DFT results

crystal & space group & theory & remark & barrier to splitting gaseous CH4 in RPBE [eV] & transition-state energy for splitting CH4 in RPBE [eV] \\
\hline
(001)-oriented TaNbIr surface & #65 & RPBE & on the Nb6Ir5 side of (001), next to Nb & 0.43 & 0.43 \\